{"compound": "ZnHfO₃", "space_group": "R3c", "system": "ε_biax = +2% in the (112̄0) plane", "method": "SevenNet-l3i5 (machine-learned potential)", "V/N [Å³ per atom]": 12}
{"compound": "Co₂PtPdNi₄", "space_group": "Pmmm", "method": "EAM (force field)", "bulk modulus K [GPa]": 187}
{"compound": "ScYAl₂O₆", "space_group": "P3̄m1", "method": "PBE", "harmonic average of the effective mass of holes over crystal directions [m0]": 1.201}
{"compound": "Bi₂Te₂Se", "system": "atomically thin sheet, strained +2.4% along both in-plane axes", "method": "PBE", "remark": "without LO-TO splitting", "ω_max(Γ) [cm^-1]": 144}